Computed values

crystal; space group; case; method; result
NiIn4; R-3m; -; DFT-LDA; density of states within about 0.4 eV of the Fermi energy 0.489 states/eV per atom
Z-phase TaCrN; P4/nmm; (100) surface, 7.5 Å film; GGA-PBEsol; surface energy 3.63 J m⁻²
TiCrP8; C2; -; PBEsol+DMFT; "largest local d moment surviving at long times in the paramagnet 0.698 μB; largest equal-time local magnetic moment of any d shell 2.007 μB; m*/m_band 1.508"
CuAl3; R-3m; mercury replacing aluminum (HgAl) (site 1 of 4), 1-in-24 replacement; HSE; density of states within about 0.4 eV of the Fermi energy 0.318 states/eV per atom
PdAu4In2; Cmmm; cadmium replacing indium (CdIn), 1-in-8 replacement; GGA-PBEsol; density of states within about 0.4 eV of the Fermi energy 0.354 states/eV per atom
MnFe3Al4; P4/mmm; cobalt replacing iron (CoFe) (site 2 of 2), 1-in-12 replacement; GGA-PBEsol; "density of states within about 0.4 eV of the Fermi energy 0.968 states/eV per atom; spin polarization near the Fermi level -51.82 %; net spin magnetization integrated over the cell 14.45 μB; maximum site-projected spin moment 2.195 μB"
ullmannite-type IrSbSe; -; -; HSE12; calculated minimum vertical band gap 2.337 eV
LaYSn2Sb2O12; P31m; -; r²SCAN; calculated E_gap 2.58 eV